When AsKMg (#129) is calculated with the relaxation of a second structure type (r2SCAN+rVV10), the DFT energy gap shift ΔEg on adopting the C1_b (half-Heusler) structure is -0.74 eV and the volumetric change ΔV/V on adopting the C1_b (half-Heusler) structure is 5.9 %.
When RbBeAs (P63/mmc) is calculated with the relaxation of a second structure type (r2SCAN+rVV10), the DFT energy gap shift ΔEg on adopting the C1_b (half-Heusler) structure is -0.36 eV and the volumetric change ΔV/V on adopting the C1_b (half-Heusler) structure is -1.5 %.